Calculated properties

monoclinic HAlTeO5 (space group No. 15) was studied in DFT-HSE06, where its mean distance d_avg of the 4 nearest atoms from the Te site equals 1.799 angstrom.